Calculated properties

| Formula | Space group | Functional | Magnetic moment [μB/atom] |
|---|---|---|---|
| Cd₂Mg₄Ba₃As₆ | #157 | r2SCAN meta-GGA | 0.00 |
| Cd₂K₂Si₂O₇ | #162 | r2SCAN meta-GGA | 0.00 |
| rutile MnF₂ | #136 | HSE06 hybrid DFT | 0.00 |
| PdLi₂Ge | #216 | DFT (PBEsol) | 0.00 |
| Al₄Sr₄Si₄H₃ | #156 | r2SCAN meta-GGA | 0.06 |
| BeNH | #31 | r2SCAN meta-GGA | 0.00 |
| CsIF | #139 | r2SCAN meta-GGA | 0.00 |
| TaInSeS | #156 | r2SCAN meta-GGA | 0.00 |
| TlMoO3(IO3) | Pna21 | r2SCAN meta-GGA | 0.00 |
| IrAsSe | #31 | r2SCAN+rVV10 | 0.00 |
| Zn₃CuNaTe₄ | #186 | HSE06+D3 | 0.00 |
| SnNiPa | #62 | r2SCAN meta-GGA | 0.00 |
| CuSrI₃ | #119 | HSE06 hybrid DFT | 0.00 |
| Ag₆Sr₅Te₂ | #166 | DFT (PBE) | 0.00 |
| Nb₂Hf₂C₃ | #166 | r2SCAN meta-GGA | 0.00 |
| HgCa₆SI₆Cl₆ | #148 | r2SCAN meta-GGA | 0.00 |
| Ti₂SrBaN₄ | #99 | r2SCAN meta-GGA | 0.00 |
| TiK₂O₃ | #36 | r2SCAN+rVV10 | 0.00 |
| Ni2FeGe | P4/mmm | r2SCAN meta-GGA | 0.00 |
| Sn₉CdSb₂O₂₄ | #3 | r2SCAN meta-GGA | 0.00 |
| Pd₂CaAs₂ | #139 | r2SCAN+rVV10 | 0.00 |
| Ir₃SrB₂ | #191 | r2SCAN meta-GGA | 0.00 |
| NaK₃B₃N₃ | #143 | r2SCAN meta-GGA | 0.00 |
| Bi₂OsZr₆ | #189 | r2SCAN meta-GGA | 0.00 |